DFT results

Ga5AlSb6 (space group Cm) | DFT (PBE) | enthalpy of formation: -0.16 eV atom⁻¹